Calculated properties

CdZn5S6 [P3m1], As substituting for S (site 2 of 6), 1 in 18
functional: DFT (PBEsol)
energy of substitution: 2.40 eV

TiMoS4 [P-6m2], S-site P (next to 3 Mo), on 1 of 16 sublattice sites
functional: DFT-LDA
remark: doubtful: it includes the strain energy of another functional's geometry
energy of substitution: 1.79 eV

RuIr3O8 [Cmmm], Ir-site Sb (site 2 of 2), on 1 of 6 sublattice sites
functional: MACE-MPA-0 (machine-learned potential)
energy of substitution: -1.36 eV

FeNiB [Amm2], Ni-site Pt (site 2 of 3), on 1 of 8 sublattice sites
functional: DFT (PBE)
energy of substitution: 0.47 eV

TiTaAl6 [P4/mmm], Ti-site W, 1-in-4 doping, with +1% equibiaxial strain parallel to (001)
functional: DFT (PBE)
energy of substitution: 0.84 eV

half-Heusler TiPtGe [F-43m], Ge-site In, on 1 of 8 sublattice sites
functional: DFT-LDA
remark: doubtful: it includes the strain energy of another functional's geometry
energy of substitution: 1.28 eV

ordered Ga0.75Al0.25Sb [Pm], Al-site In (site 1 of 2), on 1 of 4 sublattice sites
functional: MACE-MPA-0 (machine-learned potential)
energy of substitution: 0.16 eV

W4GeSi7 [Amm2], Zn substituting for Si (site 3 of 5), 1 in 14
functional: DFT (PBE)
energy of substitution: 0.86 eV

Cs2PdC2 [P-3m1], C-site B, on 1 of 12 sublattice sites
functional: r2SCAN meta-GGA
remark: doubtful
energy of substitution: 1.59 eV

indium(I) iodide [C2/c], In-site Zn, on 1 of 14 sublattice sites
functional: r2SCAN meta-GGA
energy of substitution: 1.46 eV

AgTaS3 [Cmcm], Ta-site Nb, on 1 of 6 sublattice sites
functional: r2SCAN+rVV10
remark: doubtful: it includes the strain energy of another functional's geometry
energy of substitution: 0.00 eV

Pd3Li3Al2 [Pmm2], Fe substituting for Pd (site 1 of 2), 1 in 12
functional: SevenNet-0 (machine-learned potential)
energy of substitution: 1.54 eV